First-principles data

1. As1 Ga1, Ta substituting for Ga (Ta(Ga)), charge 0, spin 1, about Td symmetry, nucleus: As with 4 Ga at 2.45 to 2.46 Å, 6.2 Å from the atom with the most spin, mean of 12 alike: HSE (remark: the isotropic part lacks core polarization; in a test radical the isotropic part was over 25% off the all-electron value) principal ⁷⁵As hyperfine value (smallest in size) 3.68 MHz, principal ⁷⁵As hyperfine value (middle in size) 3.80 MHz, principal ⁷⁵As hyperfine value (largest in size) 4.91 MHz